Simulation summary

HfCo₂Pd [P4/mmm] by DFT-r2SCAN -> energy of formation -0.31 eV per atom
MnNiPt₆ [P4/mmm] by DFT-r2SCAN -> energy of formation -0.29 eV per atom